Computed values

RuO(Me-amd) on Ru(10-15), Me-amd: N,N'-dimethylacetamidinate by rev-vdW-DF2 → nearest-neighbor distance from adsorbate Ru to surface Ru 2.53 Å, nearest-neighbour N_ads–Ru_surf distance 2.09 Å, nearest-neighbour C_ads–Ru_surf distance 2.11 Å, nearest-neighbour O_ads–Ru_surf distance 1.97 Å, r_max(C–N), adsorbate-internal bonds 1.48 Å, intra-adsorbate C–C bond length 1.51 Å